According to HISS, the vacancy–vacancy complex (v_O–v_Zn) in wurtzite zinc monoxide [P63mc] (net magnetization 1 μB (q = +1), 0 μB (q = 0)) (remark: such values missed their lab check) has a PL band width W(0 K) for electron capture by the +1 state of 0.48 eV. According to LAK on r2SCAN geometries, an O atom (bonded to 2 In and 1 Ga; 3.57 Å from the defect) at an O vacancy (charge +2; the missing O was bonded to 3 In and 1 Ga; nearest metals In at 2.0 Å, In at 2.1 Å, Ga at 2.3 Å, In at 2.5 Å and Ga at 3.3 Å) in amorphous In-Ga mixed oxide with a molar In-to-Ga ratio of 1:1 (remark: such values missed their lab check; a learned potential made the glass; the sign means little, as η is near 1) has a ¹⁷O QCC (C_Q) of -3.75 MHz. At the r2SCAN on r2SCAN+rVV10 geometries level, intact adsorbed AlMe3 on β-Si3N4 (0001) covered by 6.0 F and 6.0 NH per square nanometre (at a coverage of 0.67/nm²) (remark: at best metastable, as a reacted form is lower) shows an E_vac(with adsorbate) − E_vac(without adsorbate) of 0.34 eV. At the r²SCAN level, an O atom (bonded to 2 Ga and 1 Zn; 2.58 Å from the defect) at an O vacancy holding two H (charge 0; as two H on metals; the missing O was bonded to 3 Ga; nearest metals Ga at 1.8 Å, Ga at 2.1 Å, Ga at 2.2 Å, Zn at 3.4 Å and Ga at 3.5 Å) in amorphous Ga-Zn mixed oxide with a molar Ga-to-Zn ratio of 2:1 (remark: such values missed their lab check; a learned potential made the glass) shows a ¹⁷O QCC (C_Q) of 5.37 MHz and an EFG asymmetry parameter η of 0.51.